{"compound": "hydroxylated m-HfO2(-111) with terminal and bridging OH coverages of 2.3 and 2.3 nm⁻²", "system": "C atom (in C12H30N4W; bonded to 3 H and N; C-N 1.48 Å) of reacted W(NtBu)2(NMe2)2 (turned into C12H31N4OW (with OH from the slab, on Hf and O)), coverage 0.57 per nm²", "method": "HSE06 ΔSCF on r2SCAN+rVV10 geometries", "remark": "its lab check passed, but had no case like this; other products may be lower", "C 1s BE (vs. E_vac of the adsorbate-free surface, one-point calibration to experiment) [eV]": 289.64}